Calculated properties

(Co$_{0.75}$Rh$_{0.25}$)$_2$MnAl [#225], chemically disordered alloy by DFT-r2SCAN → ΔH$_f$ -0.46 eV per atom
magnesium titanium vanadium oxide (MgTi$_3$V$_5$O$_{16}$) [#1], (001) slab, terminated by 2 O (out of 3 O) over O by DFT-r2SCAN → work function Φ 5.90 eV
niobium vanadium selenide (NbV$_2$Se$_6$) [#12] by r2SCAN+rVV10 → energy of exfoliation 21.0 meV Å⁻², exfoliation energy 72 meV atom⁻¹, exfoliation energy relative to a lower-energy bulk stacking 23.0 meV Å⁻², Fermi-level DOS of the isolated layer 0.46 per eV per atom, work function W of the 2D sheet 5.41 eV
α-quartz O$_2$Si, As$_\text{i}$ diffusion, 1+ charge state, unpaired electrons: 2 by DFT-HSE06 (remark: The lowest form's or the saddle's largest moves, in the smaller cell and then in HSE06, add up to over 0.8 Å, so HSE06's value is less sure) → migration barrier E$_m$ in the [0 0 1] direction 0.20 eV